With GGA-PBEsol, we obtain for YNbO4 (space group P2/c, monoclinic) a mean distance from Nb to its 4 nearest neighbours of 1.912 Å.